formula; symmetry; case; theory; remark; result
rhombohedral Sb; -; ε_[11-20] = -1%, uniaxial; PET-MAD-S 1.6 (machine-learned potential); -; "strain energy E_s 0.489 meV/atom; σ (uniaxial, tension positive) -0.492 GPa"
Mg2SiO4; Fd-3m; -2.4% [110] uniaxial strain, lateral dimensions fixed; GGA-PBEsol; -; "strain energy E_s 6.526 meV/atom; σ (uniaxial, tension positive) -8.985 GPa"
K4SbTaO6; P3; -4.5% [0001] uniaxial strain, lateral dimensions fixed; r2SCAN meta-GGA; -; "strain energy E_s 16.02 meV/atom; σ (uniaxial, tension positive) -7.065 GPa"
Sc3BiO6; R3; ε_[0001] = +0.5%, uniaxial; MACE-MPA-0 (machine-learned potential); -; "strain energy E_s 0.169 meV/atom; σ (uniaxial, tension positive) 0.812 GPa"
Co3Cu2; C2/m; +0.8% biaxial strain in the (100) plane; MEAM (force field); -; "strain energy E_s 0.890 meV/atom; mean in-plane stress σ_∥ (positive = tensile) 1.440 GPa"
Ta2TiSi6; C222; ε_[010] = -1%, uniaxial; MACE-MPA-0 (machine-learned potential); -; "strain energy E_s 1.623 meV/atom; σ (uniaxial, tension positive) -3.653 GPa"
ordered Sc0.25In0.75N; P3m1; biaxially strained by -0.8% in the (0001) plane; PET-MAD-S 1.6 (machine-learned potential); -; "strain energy E_s 1.500 meV/atom; mean in-plane stress σ_∥ (positive = tensile) -1.945 GPa"
MgZnCl4; C2/m; -0.8% biaxial strain in the (100) plane; r²SCAN+D4; doubtful: it includes the strain energy of another functional's geometry; strain energy E_s 0.652 meV/atom
SnSi3CGe3; Cm; +1% uniaxial strain along [100]; GFN1-xTB (tight binding); -; "strain energy E_s 0.694 meV/atom; σ (uniaxial, tension positive) 1.103 GPa"
ordered Mg0.6Zn0.4O; C2/m; biaxially strained by -0.8% in the (001) plane; GGA-PBE; -; "strain energy E_s 1.279 meV/atom; mean in-plane stress σ_∥ (positive = tensile) -2.406 GPa"
Hf4ZrCN4; R3m; biaxially strained by -1% in the (0001) plane; PET-MAD-S 1.6 (machine-learned potential); -; "strain energy E_s 2.940 meV/atom; mean in-plane stress σ_∥ (positive = tensile) -3.992 GPa"
KNbO3; Amm2; +3% shear strain between [001] and [010]; revPBE; -; "strain energy E_s 0.202 meV/atom; shear stress 0.235 GPa"
ordered GaP0.5As0.5; P3m1; biaxially strained by -1% in the (10-10) plane; GFN1-xTB (tight binding); -; "strain energy E_s 1.874 meV/atom; mean in-plane stress σ_∥ (positive = tensile) -1.321 GPa"
ordered In0.5Al0.5N; R-3m; (0001) plane strained biaxially by +1%, remaining dimensions unchanged; GGA-PBEsol; -; "strain energy E_s 3.260 meV/atom; mean in-plane stress σ_∥ (positive = tensile) 5.184 GPa"
ZrTiSi4; F222; +1.12% shear strain between [010] and [100]; PET-OMat-S (machine-learned potential); -; "strain energy E_s 0.571 meV/atom; shear stress 1.003 GPa"
LuNi2 Laves phase; -; +1.6% [001] uniaxial strain, lateral dimensions fixed; PET-OMAD-S (machine-learned potential); -; "strain energy E_s 2.097 meV/atom; σ (uniaxial, tension positive) 2.909 GPa"